First-principles data

r2SCAN ΔSCF predicts that a complex of a missing molybdenum atom and an oxygen-for-sulfur substitution in molybdenite (MoS$_{2}$) (P6$_{3}$/mmc, #194) (2H polytype, at the measured lattice, charge -2, atom: Mo with 1 O at 1.91 Å and 5 S at 2.35 to 2.45 Å, 1.9 Å from the defect) (remark: such values missed their lab check, which had only other elements) has a core-level Mo 3d binding-energy shift (relative to the perfect crystal) of -0.46 eV, an initial-state part of the Mo 3d shift (relative to the perfect crystal) of -0.39 eV and a final-state (screening) part of the Mo 3d shift (relative to the perfect crystal) of -0.07 eV.